low-density amorphous structure of InGaZnO4 at 5.53 grams per cubic centimetre, O atom (neighbours In at 2.08 Å (which has 4 O), In at 2.18 Å (5 O), In at 2.28 Å (6 O), In at 2.33 Å (5 O); 2.65 Å from the defect) at an O vacancy (charge +2; the missing O was bonded to 3 In and 1 Ga; nearest metals In at 1.7 Å, Ga at 2.5 Å, In at 2.5 Å, In at 2.6 Å and Zn at 3.0 Å), broadened by 1 eV, energy scale aligned to the experimental peak of ZnO | LAK with a full core hole on r2SCAN geometries (remark: not checked against measurements; a learned potential made the glass; includes a lasting rearrangement of the glass) | peak cross-section of the O K-edge absorption (1st of 2 peaks) 0.97 Mb | peak cross-section of the O K-edge absorption (2nd of 2 peaks) 0.72 Mb
amorphous In-Ga-Zn oxide (In:Ga:Zn = 1:1:2), O atom (neighbours Ga at 1.89 Å (which has 5 O), Zn at 1.97 Å (4 O), Zn at 2.08 Å (5 O), In at 2.18 Å (5 O)), defect-free, quenched sample 4, 1 eV broadening, energy scale calibrated to ZnO's measured peak | LAK with a full core hole on r2SCAN geometries (remark: not checked against measurements; a learned potential made the glass) | peak cross-section of the O K-edge absorption (1st of 4 peaks) 0.84 Mb | peak cross-section of the O K-edge absorption (2nd of 4 peaks) 0.79 Mb | peak cross-section of the O K-edge absorption (3rd of 4 peaks) 0.81 Mb | peak cross-section of the O K-edge absorption (4th of 4 peaks) 0.72 Mb
amorphous 5:1:6 indium-gallium-zinc oxide, O atom (of a hydroxyl; neighbours Zn at 2.05 Å (which has 4 O), In at 2.10 Å (6 O), In at 2.54 Å (6 O); H at 0.971 Å; 0.97 Å from the defect) at interstitial H (charge +1; as a hydroxyl; nearest metals Zn at 2.2 Å, Zn at 2.5 Å, In at 2.6 Å, In at 2.7 Å and Ga at 2.9 Å), broadened by 1 eV, energy scale aligned to the experimental peak of ZnO | r2SCAN with a full core hole (remark: not checked against measurements; a learned potential made the glass) | peak cross-section of the O K-edge absorption (1st of 2 peaks) 1.57 Mb | peak cross-section of the O K-edge absorption (2nd of 2 peaks) 0.96 Mb